Simulation summary

crystal, system, theory, remark, forward barrier [eV], reverse barrier [eV], reaction energy (final less initial state) [eV]
•C≡Si_3 centre near the polar-face 4H-SiC/SiO2 interface, "0.8 Å into the 4H-SiC from interface 2, the C face, (000-1), of 4H-SiC against SiO2, total charge 0, reaction: C-H + HCl → C-Cl + H2", r²SCAN, one path at one site in one model; not checked against measurements, 6.22, 3.81, 2.41